Within r2SCAN+rVV10, Zr2SSe2Te [Pm] is found to have a theoretical band-gap energy of 0.0 eV.